HSE gives triclinic C12H12Dy2N2O16(10-1) in P-1 (terminated by H (out of HO), with H (out of DyH), a half-occupied layer of O, H, O, a half-occupied layer of O, Dy (out of DyH), 2 C, O (out of HO) and H beneath, from the bulk band edges) (remark: 4f levels left out) an electron affinity of 3.03 eV.
r²SCAN gives orthorhombic B4S7Sr(110) in Pmn21 (S-terminated, with Sr beneath, from the bulk band edges) an electron affinity of 2.47 eV.
HSE predicts that monoclinic C3H12Li2N6O7S(001) in C2/c (terminated by a half-occupied layer of H, with a half-occupied layer of H, HON, H, N, Li, H2O, C3O3N2S, H2O, Li, N, H, HON and 2 H beneath, from the bulk band edges) has an electron affinity of -0.06 eV.
r²SCAN gives orthorhombic gallium orthophosphate(011) in C2221 (terminated by 2 O, with O beneath, from the bulk band edges) an electron affinity of 4.09 eV.
HSE gives orthorhombic tritantalum pentanitride(110) (terminated by 2 N, with N beneath, from the bulk band edges) an electron affinity of 4.00 eV.
HSE predicts that monoclinic AlI4Tl(001) in P21/c (I-terminated, with I and TlAl beneath, from the bulk band edges) has an electron affinity of 2.84 eV.
r2SCAN+rVV10 predicts that orthorhombic Ag2CdSe2SiTe2(101) in Fmm2 (Se-terminated, with CdSi beneath, from the bulk band edges) has an electron affinity of 5.57 eV.
r²SCAN predicts that the (101) surface of BaLa2ZnS5 in I4/mcm (ending in half a plane of S over S and La, from the bulk band edges) has an electron affinity of 3.99 eV.